DFT results

formula  space group  system  method  remark  energy relative to the Pmm2 order with 25% unlike pairs [meV/atom]
Nb2SeS  Pmm2  Pmm2 order with 50% unlike pairs  GFN1-xTB (tight binding)  doubtful: it includes the strain energy of another functional's geometry  -9.058